Task: estimate the rev-vdW-DF2 result for a single molybdenum adatom on bare WC(0001) ending in W (remark: the same calculation in r2SCAN+rVV10 missed its lab check on metal adatoms).
Answer: adsorption energy from the free atom (negative if bound) -5.403 eV

Q: What does RPBE give for a single Cl atom adsorbed on W(110) (remark: not checked against measurements)?
A: The adsorption energy from the free atom (negative if bound) is -3.729 eV.

Q: What does HSE06+D3(BJ)//r2SCAN+rVV10 give for a single Au adatom on Si(111), with one H on each top Si atom (remark: the same calculation in r2SCAN+rVV10 missed its lab check on metal adatoms; it has partly or wholly broken a bond of the surface)?
A: The adsorption energy from the free atom (negative if bound) is -1.284 eV.

Task: estimate the r2SCAN+rVV10 result for an isolated Ru adatom on Co(0001) whose top layer contains Bi at a fraction of 1/4 (remark: this method missed its lab check on metal adatoms; the adatom is metastable, as it's lower once it enters or rearranges the surface; the added element's arrangement is assumed).
Answer: adsorption energy from the free atom (negative if bound) -4.568 eV

Task: estimate the DFT (PBEsol) result for a single Cu adatom on Cu(100) with a 3:1 Cu:Ir mixed surface layer (remark: the same calculation in r2SCAN+rVV10 missed its lab check on metal adatoms; the adatom is partly embedded, or the surface buckles under it; the added element's arrangement is assumed).
Answer: adsorption energy from the free atom (negative if bound) -3.895 eV

Q: What does RPBE give for a single Cu adatom on one layer of pseudomorphic Cu on Mo(110) (remark: the same calculation in r2SCAN+rVV10 missed its lab check on metal adatoms; it's partly embedded in the top layer; the added element's arrangement is assumed)?
A: The adsorption energy from the free atom (negative if bound) is -2.485 eV.

Task: estimate the r2SCAN+rVV10 result for a single Ir atom adsorbed on Ta(100) (remark: this method missed its lab check on metal adatoms).
Answer: adsorption energy from the free atom (negative if bound) -9.084 eV

Q: What does r2SCAN+rVV10 give for a single Mn adatom on bare AlN(10-10) (remark: this method missed its lab check on metal adatoms)?
A: The adsorption energy from the free atom (negative if bound) is -2.267 eV.

Task: estimate the r2SCAN+rVV10 result for a single Ru adatom on Ru(0001) with Ir in a quarter of its top layer (remark: this method missed its lab check on metal adatoms; the program warned about an electronic state; functionals disagree on its spin; the added element's arrangement is assumed).
Answer: adsorption energy from the free atom (negative if bound) -5.126 eV

Task: estimate the RPBE result for a single Cu adatom on one layer of pseudomorphic Rh on Ir(111) (remark: the same calculation in r2SCAN+rVV10 missed its lab check on metal adatoms; the added element's arrangement is assumed).
Answer: adsorption energy from the free atom (negative if bound) -2.621 eV

Q: What does rev-vdW-DF2 give for a single Ni adatom on monolayer 1T-HfS2 (remark: the same calculation in r2SCAN+rVV10 missed its lab check on metal adatoms; the program warned about an electronic state)?
A: The adsorption energy from the free atom (negative if bound) is -4.443 eV.

Task: estimate the DFT (PBEsol) result for a single Ru adatom on a single pseudomorphic layer of Co on Rh(111) (remark: the same calculation in r2SCAN+rVV10 missed its lab check on metal adatoms; it's partly embedded in the top layer; functionals disagree on its spin; the added element's arrangement is assumed).
Answer: adsorption energy from the free atom (negative if bound) -6.458 eV